Computed values

At the Stillinger-Weber (force field) level, HgZnSe2 (space group P3m1) (+3% shear strain between [11-20] and [1-100]) shows an energy difference ΔE with respect to the unstrained lattice of 1.891 meV atom⁻¹ and a τ$_{shear}$ of 0.790 GPa.
At the MACE-MPA-0+D3(BJ) (machine-learned potential) level, SnGeSi2O8 (space group Cmm2) (+1.2% uniaxial strain along [100]) shows an energy difference ΔE with respect to the unstrained lattice of 1.808 meV atom⁻¹ and a uniaxial normal stress (compression negative) of 5.104 GPa.
According to PET-OMat-S (machine-learned potential), CsTaS3 (space group P63mc) (-1% biaxial strain in the (0001) plane) has an energy difference ΔE with respect to the unstrained lattice of 0.553 meV atom⁻¹ and an average in-plane stress (tensile positive) of -0.299 GPa.
At the DFT (PBE) level, Co$_5$Fe$_3$B$_4$ (space group Amm2) (+3% uniaxial strain along [010], other dimensions held) (remark: doubtful) shows an energy difference ΔE with respect to the unstrained lattice of 7.851 meV atom⁻¹.